First-principles data

formula; symmetry; theory; sizes of spin moments (with spin-orbit coupling, Mn) [μB]; net spin moment (with spin-orbit coupling) [μB per formula unit]
cubic Mn2Pt2O7; Fd-3m, no. 227; r²SCAN+U; 3.94; 8.03